{"formula": "tetragonal MnCr₂O₄ (manganese chromite)", "sg": "I4₁md, No. 109", "case": "S on the O site (site 1 of 2), site fraction 1/16", "xc": "revPBE", "remark": "doubtful: it includes the strain energy of another functional's geometry", "substitution energy E_sub [eV]": 2.93}